Simulation summary

optB88-vdW predicts that AlB2-type HfB2 (No. 191) has an energy of formation of -1.01 eV/atom. Experiment gives it a formation enthalpy of -336.6 kJ/mol, or -1.163 eV/atom (hexagonal, 298 K).

MACE-MPA-0 (machine-learned potential) gives SrSe2Te (No. 113) an energy of formation of -0.95 eV/atom.